First-principles data

Crystal & Symmetry & Method & Absorption of a small sphere in water (400 to 700 nm) [μm²/μm³] & Absorption of a small sphere in water (700 to 1350 nm) [μm²/μm³] \\
\hline
ordered SrIn$_{0.75}$Ga$_{0.25}$ & Pmm2 & r²SCAN & 30 & 6.0 \\